TiV [P4/nmm], (001) surface, 12.9 Å film / DFT (PBEsol) / vacuum work function: 3.55 eV
PuRu3C [Pm-3m], Hf_Pu, 25% Hf-doped / HSE06 hybrid DFT / DOS near E_F (about ±0.4 eV): 0.290 states/eV per atom / DOS spin polarization near E_F: 10.63 % / M_tot per cell: 12.1 μB / largest atomic spin magnetic moment: 4.188 μB
Y2Ir4RhB4 [Fmmm], neutral V_Y, 33-atom simulation cell / HSE06 hybrid DFT / DOS near E_F (about ±0.4 eV): 0.114 states/eV per atom
FeIr2Ni8 [C2/m], (001) surface plane, slab thickness = 10.9 Å / HISS (remark: doubtful: the run may have ended in a false, metastable or unconverged electronic or spin state) / vacuum work function: 4.37 eV
Ca6PdAu5 [Cmmm], (010) surface plane, slab thickness = 7.5 Å / HSE06 hybrid DFT (remark: doubtful: it includes the strain energy of another functional's geometry) / E_surf: 0.62 J/m2
La6NSe3S2 [C2/m], (010) surface plane, slab thickness = 18.4 Å / r2SCAN meta-GGA / average nearest-neighbor distance ⟨d_NN⟩: 2.789 Å / film thickness t from the outermost nuclear positions: 16.76 Å / shortest nearest-neighbor distance: 2.415 Å
RuPt5 [P4/mmm], (110) surface plane, slab thickness = 3.9 Å / HSE06 hybrid DFT (remark: doubtful: it includes the strain energy of another functional's geometry) / E_surf: 2.19 J/m2
ScPdP [P-62m], (10-10) surface plane, slab thickness = 22.6 Å / HISS (remark: doubtful: it includes the strain energy of another functional's geometry) / E_surf: 1.81 J/m2
NbW [Fd-3m], (111) surface plane, slab thickness = 7.4 Å / PET-OMat-S (machine-learned potential) / E_surf: 2.70 J/m2
ordered Hf0.75Ti0.25SSe [Cm], isolated sheet, thickness 1 layer / rVV10 / ionization energy: 5.83 eV
HfTi2AlN [Cmcm] / SevenNet-l3i5 (machine-learned potential) / volume: 14.9 Å³/atom
TaZn8 [I4/mmm], (100) surface plane, slab thickness = 16.3 Å / MS-B86bl (remark: doubtful: it includes the strain energy of another functional's geometry) / E_surf: 0.85 J/m2